First-principles data

r2SCAN meta-GGA gives Hf2ZrInC (P4/mmm) a Drude plasma energy ħΩ_p of 3.39 eV, an rms Fermi velocity ⟨v_F²⟩^(1/2) of 4.22 ×10⁵ m/s, a figure of merit ρ_0λ of 18.4 ×10⁻¹⁶ Ω m², a smallest principal plasma frequency of 3.25 eV, a largest intraband plasma frequency of 3.65 eV and a ρλ product along the best axis of 16.3 ×10⁻¹⁶ Ω m².
r2SCAN meta-GGA predicts that IrRh2ScB (P4/mmm) has a Drude plasma energy ħΩ_p of 3.71 eV, an rms Fermi velocity ⟨v_F²⟩^(1/2) of 3.49 ×10⁵ m/s, a figure of merit ρ_0λ of 13.0 ×10⁻¹⁶ Ω m², a smallest principal plasma frequency of 3.62 eV, a largest intraband plasma frequency of 3.89 eV and a ρλ product along the best axis of 12.1 ×10⁻¹⁶ Ω m².
r2SCAN meta-GGA gives InAg2EuS4 (I-42m) a Drude plasma energy ħΩ_p of 2.10 eV, an rms Fermi velocity ⟨v_F²⟩^(1/2) of 1.95 ×10⁵ m/s, a figure of merit ρ_0λ of 37.1 ×10⁻¹⁶ Ω m², a smallest principal plasma frequency of 0.72 eV, a largest intraband plasma frequency of 2.52 eV and a ρλ product along the best axis of 27.6 ×10⁻¹⁶ Ω m².
r2SCAN meta-GGA predicts that Bi3TeO7 (C2221) has a Drude plasma energy ħΩ_p of 1.39 eV, an rms Fermi velocity ⟨v_F²⟩^(1/2) of 2.93 ×10⁵ m/s, a figure of merit ρ_0λ of 76.7 ×10⁻¹⁶ Ω m², a smallest principal plasma frequency of 0.64 eV, a largest intraband plasma frequency of 2.22 eV and a ρλ product along the best axis of 30.2 ×10⁻¹⁶ Ω m².
r2SCAN meta-GGA predicts that Al4Np (Imma) has a Drude plasma energy ħΩ_p of 2.60 eV, an rms Fermi velocity ⟨v_F²⟩^(1/2) of 4.19 ×10⁵ m/s, a figure of merit ρ_0λ of 33.3 ×10⁻¹⁶ Ω m², a smallest principal plasma frequency of 2.24 eV, a largest intraband plasma frequency of 3.17 eV and a ρλ product along the best axis of 24.0 ×10⁻¹⁶ Ω m².
r2SCAN meta-GGA gives Mn8NbSc3 (P1) a Drude plasma energy ħΩ_p of 1.01 eV, an rms Fermi velocity ⟨v_F²⟩^(1/2) of 0.86 ×10⁵ m/s, a figure of merit ρ_0λ of 44.7 ×10⁻¹⁶ Ω m², a smallest principal plasma frequency of 0.84 eV, a largest intraband plasma frequency of 1.15 eV and a ρλ product along the best axis of 35.4 ×10⁻¹⁶ Ω m².
r2SCAN meta-GGA gives Zn4Pt2Ca3 (C2/m) a Drude plasma energy ħΩ_p of 4.20 eV, an rms Fermi velocity ⟨v_F²⟩^(1/2) of 5.54 ×10⁵ m/s, a figure of merit ρ_0λ of 17.0 ×10⁻¹⁶ Ω m², a smallest principal plasma frequency of 3.37 eV, a largest intraband plasma frequency of 4.95 eV and a ρλ product along the best axis of 12.9 ×10⁻¹⁶ Ω m².
r2SCAN meta-GGA gives Mg2AgZnGa (P21/m) a Drude plasma energy ħΩ_p of 5.71 eV, an rms Fermi velocity ⟨v_F²⟩^(1/2) of 9.36 ×10⁵ m/s, a figure of merit ρ_0λ of 15.2 ×10⁻¹⁶ Ω m², a smallest principal plasma frequency of 4.70 eV, a largest intraband plasma frequency of 6.24 eV and a ρλ product along the best axis of 13.0 ×10⁻¹⁶ Ω m².
r2SCAN meta-GGA predicts that NbPt3 (P21/m) has a Drude plasma energy ħΩ_p of 2.77 eV, an rms Fermi velocity ⟨v_F²⟩^(1/2) of 3.39 ×10⁵ m/s, a figure of merit ρ_0λ of 24.1 ×10⁻¹⁶ Ω m², a smallest principal plasma frequency of 2.11 eV, a largest intraband plasma frequency of 3.42 eV and a ρλ product along the best axis of 16.5 ×10⁻¹⁶ Ω m².
r2SCAN meta-GGA gives Sc4PS3 (Cmmm) a Drude plasma energy ħΩ_p of 4.79 eV, an rms Fermi velocity ⟨v_F²⟩^(1/2) of 6.00 ×10⁵ m/s, a figure of merit ρ_0λ of 13.7 ×10⁻¹⁶ Ω m², a smallest principal plasma frequency of 4.45 eV, a largest intraband plasma frequency of 5.08 eV and a ρλ product along the best axis of 12.5 ×10⁻¹⁶ Ω m².
r2SCAN meta-GGA gives Ir6MnCr (P4/mmm) a Drude plasma energy ħΩ_p of 5.59 eV, an rms Fermi velocity ⟨v_F²⟩^(1/2) of 4.58 ×10⁵ m/s, a figure of merit ρ_0λ of 8.17 ×10⁻¹⁶ Ω m², a smallest principal plasma frequency of 5.07 eV, a largest intraband plasma frequency of 5.82 eV and a ρλ product along the best axis of 7.55 ×10⁻¹⁶ Ω m².
r2SCAN meta-GGA predicts that NiSrP2 (Cmcm) has a Drude plasma energy ħΩ_p of 3.86 eV, an rms Fermi velocity ⟨v_F²⟩^(1/2) of 5.37 ×10⁵ m/s, a figure of merit ρ_0λ of 19.8 ×10⁻¹⁶ Ω m², a smallest principal plasma frequency of 2.28 eV, a largest intraband plasma frequency of 4.98 eV and a ρλ product along the best axis of 13.9 ×10⁻¹⁶ Ω m².
r2SCAN meta-GGA predicts that Mo4VTa5 (P4/mmm) has a Drude plasma energy ħΩ_p of 5.27 eV, an rms Fermi velocity ⟨v_F²⟩^(1/2) of 4.88 ×10⁵ m/s, a figure of merit ρ_0λ of 9.62 ×10⁻¹⁶ Ω m², a smallest principal plasma frequency of 4.07 eV, a largest intraband plasma frequency of 5.78 eV and a ρλ product along the best axis of 8.11 ×10⁻¹⁶ Ω m².
r2SCAN meta-GGA gives Ba2Sr3Pd2 (C2/m) a Drude plasma energy ħΩ_p of 1.76 eV, an rms Fermi velocity ⟨v_F²⟩^(1/2) of 2.99 ×10⁵ m/s, a figure of merit ρ_0λ of 50.4 ×10⁻¹⁶ Ω m², a smallest principal plasma frequency of 1.70 eV, a largest intraband plasma frequency of 1.84 eV and a ρλ product along the best axis of 44.0 ×10⁻¹⁶ Ω m².
r2SCAN meta-GGA gives In3Ag2Hf3 (Immm) a Drude plasma energy ħΩ_p of 3.61 eV, an rms Fermi velocity ⟨v_F²⟩^(1/2) of 5.07 ×10⁵ m/s, a figure of merit ρ_0λ of 20.2 ×10⁻¹⁶ Ω m², a smallest principal plasma frequency of 2.72 eV, a largest intraband plasma frequency of 4.41 eV and a ρλ product along the best axis of 14.4 ×10⁻¹⁶ Ω m².
r2SCAN meta-GGA predicts that HfSc2Y (C2/m) has a Drude plasma energy ħΩ_p of 1.93 eV, an rms Fermi velocity ⟨v_F²⟩^(1/2) of 1.99 ×10⁵ m/s, a figure of merit ρ_0λ of 28.3 ×10⁻¹⁶ Ω m², a smallest principal plasma frequency of 1.52 eV, a largest intraband plasma frequency of 2.47 eV and a ρλ product along the best axis of 18.1 ×10⁻¹⁶ Ω m².